We ran r2SCAN meta-GGA on Y2BiSe in P6_3/mmc and found that its mean atomic volume is 27.8 Å3/atom.